Simulation summary

## Cr1 Mn2 O24 P6 Ti3 (R3, rhombohedral)
r2SCAN+U results
magnetisation: 0.16 T

## Ge4 In1 Ni2 Sc4 (C2/m, monoclinic)
r2SCAN results
electrons per atom (filled shells, Sc 3d): 1.9
band centre from the Fermi level (filled shells, Sc 3d): -2.06 eV
electrons per atom (filled shells, Ni 3d): 8.9
band centre from the Fermi level (filled shells, Ni 3d): -2.10 eV
electrons per atom (filled shells, In 5s): 1.1
band centre from the Fermi level (filled shells, In 5s): -6.38 eV

## Sn1 Ti3 (Pm3̄m, cubic)
r2SCAN results
absorption of a small sphere in water (400 to 700 nm): 17 μm²/μm³
absorption of a small sphere in water (700 to 1350 nm): 5.3 μm²/μm³

## In1 Zn1 Zr3 (P2₁/m, monoclinic)
r2SCAN results
formation energy: -0.27 eV per atom

## CaHfBi2 (R3m)
r2SCAN+rVV10 results
mean Bader charge (Ca): 1.38 e
mean Bader charge (Hf): 1.54 e
mean Bader charge (Bi): -1.46 e

## Ce1 Cl2 Rb2 S2 (I4/mmm, tetragonal)
r2SCAN+SOC results
valence spin splitting: 0.00 meV
valence spin splitting coefficient α: 0.00 eV Å
conduction spin splitting: 0.00 meV
conduction spin splitting coefficient α: 0.00 eV Å

## Cd3O2Cl2 (P21/c)
r2SCAN shifted to the HSE06 gap results
refractive index at 589 nm (at 14° from a): 2.02
refractive index at 589 nm (along b): 2.04
refractive index at 589 nm (at 39° from c): 2.06

## Al1 Zn5 (C2/m, monoclinic)
r2SCAN results
mean Bader charge (Zn): -0.12 e
mean Bader charge (Al): 0.61 e

## As1 Ba1 Ga2 (Cm, monoclinic)
r2SCAN+rVV10 results
colour CIELAB (L*): 74
colour CIELAB (a*): 0.00
colour CIELAB (b*): 0.00
colour CIELAB (C*): 1

## F8 Pu2 Y1 (C2/m, monoclinic)
r2SCAN results
volume: 16.9 Å³ per atom

## B1 Se2 Ti6 (P6̄2m, hexagonal)
r2SCAN results
field gradient Vzz (B): -0.89 ×10²¹ V/m²
field gradient's asymmetry (B): 0.00
quadrupole coupling size (B): 0.878 MHz
highest NQR line (B): 0.439 MHz
field gradient Vzz (Se): -3.52 ×10²¹ V/m²
field gradient's asymmetry (Se): 0.00

## Br5 Mn1 Na1 Pb1 (C2/c, monoclinic)
HSE06 results
computed least direct gap: 4.10 eV
computed band gap with spin-orbit coupling: 3.39 eV

## O4 S1 Sn1 (P1̄, triclinic)
r2SCAN+rVV10 shifted to the HSE06 gap results
refractive index at long wavelengths: 1.89
electronic permittivity: 3.58
refractive index at 589 nm: 1.94
birefringence at long wavelengths: 0.061
birefringence at 589 nm: 0.074
Abbe number: 28

## In4 Mg4 Sr1 (P4₂/nmc, tetragonal)
r2SCAN results
electrons per atom (filled shells, In 5s): 1.5
band centre from the Fermi level (filled shells, In 5s): -5.56 eV
electrons per atom (filled shells, In 5p): 3.0
band centre from the Fermi level (filled shells, In 5p): -2.29 eV

## Al6 Ca1 Ga2 (P4/mmm, tetragonal)
r2SCAN results
shear modulus: 40.0 GPa
Young's modulus: 102 GPa
Poisson ratio: 0.28
density: 3.50 g/cm³
hydrostatic bulk modulus: 75.6 GPa
universal anisotropy index: 0.23

## Cs2CuAsO4 (P21/m)
r2SCAN results
computed band gap: 2.61 eV